DFT results

When tetragonal AlGaZnGeAs4 (I-4, No. 82) is calculated with HSE06, the calculated band-gap energy is 1.23 eV.